Crystal  Space group  Theory  Ordinary refractive index at 589 nm  Index of refraction along c at a wavelength of 589 nm
Na3Sc2(BO3)3  R-3c  r2SCAN shifted to the HSE06 gap  1.66  1.63